Calculated properties

formula & space group & method & result \\
\hline
LaNi4Ga & P-6m2 & r²SCAN & ħω_p (r²SCAN) 3.68 eV; electrical resistivity of a square nanowire 8 nm wide at 300 K (r2SCAN) 23.1 μΩ·cm; electrical resistivity due to phonon scattering at 77 K, calculated with Ziman's formula and the r2SCAN functional 4.80 μΩ·cm; temperature coefficient of the phonon-limited resistivity at 300 K in r2SCAN 0.36 % per K; Drude momentum relaxation time at T = 300 K calculated with r²SCAN 13.4 fs; ρ_max/ρ_min over crystal directions 2.65 \\
BeGa2S4 & I-4 & HSE06 & calculated band gap Eg 3.88 eV \\
Hg16Pb7Se5 & P4/mmm & r²SCAN & magnetization M 0.00 μB per atom \\
Y4PtZn3 & Im-3m & r²SCAN & calculated band gap Eg 0.00 eV \\